Simulation summary

Within DFT (r2SCAN), Zn2SnO4 (P4122) with W on 6.25% of the Zn sites (1.5×10²¹ cm⁻³) (periodic array of neutral dopants, site beside 6 O, at the undoped r2SCAN lattice, site symmetry 2, no spin-orbit coupling) (remark: not checked against measurements) is found to have a mean energy of the majority-spin W d level in the conduction band (above the valence band edge) of 2.65 eV, a bottom of the majority-spin W d level in the conduction band (above the valence band edge) of 2.37 eV, a top of the majority-spin W d level in the conduction band (above the valence band edge) of 2.82 eV, a filling of the majority-spin W d level in the conduction band of 100 % and a share on W of the majority-spin W d level in the conduction band of 76 %.